{"compound": "Ta3B2", "space_group": "P4/mbm", "method": "MACE-MPA-0 (machine-learned potential)", "volume [Å³ per atom]": 12.7}
{"compound": "Rb3MnO4", "space_group": "I-42m", "system": "at 1 GPa", "method": "DFT-HSE06", "volume [Å³ per atom]": 20.5}
{"compound": "Ta2SiC", "space_group": "No. 194", "method": "vdW-DF3-opt1", "volume [Å³ per atom]": 13.7}
{"compound": "C2F4", "space_group": "No. 14", "method": "PET-MAD-S 1.6+D3(BJ) (machine-learned potential)", "volume [Å³ per atom]": 11.9}
{"compound": "TiSTe", "space_group": "No. 24", "method": "r²SCANh", "volume [Å³ per atom]": 31.5}
{"compound": "Ti2NbNi3Cu3Al3", "space_group": "Imm2", "system": "at 20 GPa", "method": "DFT-HSE06", "volume [Å³ per atom]": 11.9}
{"compound": "Pd4Al", "space_group": "No. 87", "method": "DFT-PBEsol", "volume [Å³ per atom]": 14.4}
{"compound": "Co2Se3", "space_group": "No. 11", "system": "-0.5% [001] uniaxial strain", "method": "DFT-r2SCAN", "volume [Å³ per atom]": 17.2}